HSE06 gives substitutional Cr on the Hf site in monoclinic hafnia (N↑ − N↓ equivalent to 1 μB at q = +1 and 2 μB at q = 0) a mass-weighted displacement ΔQ between the charge states (+1/0) of 3.14 amu^½ Å and a largest displacement of an atom between the charge states (+1/0) of 0.22 Å.
HSE06 gives substitutional Ga on the Si site in 4H-silicon carbide (h configuration on the Si sublattice, M(q = 0) = 1 μ_B, M(q = -1) = 0 μ_B) a mass-weighted displacement ΔQ between the charge states (0/-1) of 0.75 amu^½ Å and a largest displacement of an atom between the charge states (0/-1) of 0.06 Å.
HSE06 predicts that the vacancy–H complex (V_Ga–H_i) in IGZO (space group P2/m, monoclinic) (no cation disorder, net spin moment per supercell 1 μB in charge state -1 and 0 μB in charge state -2) (remark: one charge is never the lowest (negative U)) has a mass-weighted displacement ΔQ between the charge states (-1/-2) of 3.35 amu^½ Å and a largest displacement of an atom between the charge states (-1/-2) of 0.19 Å.
HISS predicts that substitutional Nb on the Ga site in CuAu-I ordered In0.5Ga0.5As (space group P-4m2, tetragonal) (N↑ − N↓ equivalent to 1 μB at q = +1 and 2 μB at q = 0) has a mass-weighted displacement ΔQ between the charge states (+1/0) of 1.52 amu^½ Å and a largest displacement of an atom between the charge states (+1/0) of 0.06 Å.